DFT results

CsCl-type AuY by DFT (PBEsol) -> calculated band gap Eg 0.0 eV
PbSnSeTe [P4/mmm], -2% biaxial strain in the (001) plane by DFT (PBEsol) -> calculated band gap Eg 0.0 eV